First-principles data

Calculations on gallium-site tin in GaMg3 in Pmmn (sublattice concentration 1/8) with hybrid DFT (HSE06) yield a substitution energy E_sub of 0.06 eV. With PBEsol+DMFT, we obtain for D022 InPd3 a largest local d moment surviving at long times in the paramagnet of 0.015 μB and a maximum instantaneous local moment of a d shell of 0.683 μB.